When arsenic-substituted Al₀.₇₅Sc₀.₂₅N in the wurtzite structure at an anion-site concentration of 2.08% (stress-free, one Al₃₆Sc₁₂N₄₇As SQS, homogeneous ferroelectric reversal along the path through the layered-hexagonal nonpolar reference) is calculated with DFT (r2SCAN) (remark: not checked against measurements), the polarization reversal barrier is 173.6 meV per formula unit, the end-point energy difference of the switching path (final minus initial) at fixed dopant arrangement is 16.3 meV per formula unit and the c-axis spontaneous polarization, half the polarization change on switching is 113.5 μC/cm².

We ran r²SCAN+rVV10 on the reaction SiH2Cl2 → SiH2Cl* + Cl* (dissociative adsorption) on Pd(111) clean surface (1.05 nm² supercell) (remark: other bonds change too; r2SCAN+rVV10's magnetism here may be an artefact) and found that its zero-point correction to ΔE_rxn, from the separated reactants to the product is -0.09 eV.